Ca$_2$Pd$_4$As$_3$(116) slab [I$\bar{4}$m2] by r²SCAN -> surface energy σ 0.9 J/m^2
Hf$_2$SnSb$_3$(111) slab [P$\bar{4}$m2] by r2SCAN+rVV10 -> surface energy σ 1.0 J/m^2
BiNiO(AsO4) [P-1], (100) surface by r2SCAN+U+rVV10 -> surface energy σ 0.7 J/m^2
Zr$_4$NbGa$_3$(110) slab [I4/mcm] by r²SCAN -> surface energy σ 1.9 J/m^2
Nb$_4$Ga$_2$C(110) slab [Fd$\bar{3}$m] by r²SCAN -> surface energy σ 2.4 J/m^2
V2SiO5 [I41/amd], (112) surface by r²SCAN -> surface energy σ 1.6 J/m^2
manganese aluminate spinel(100) slab [Fd$\bar{3}$m] by r2SCAN+U+rVV10 (remark: may be polar) -> surface energy σ 2.1 J/m^2
Lu$_3$Pd$_2$Ga$_9$(123) slab [Immm] by GGA-PBEsol -> surface energy σ 1.2 J/m^2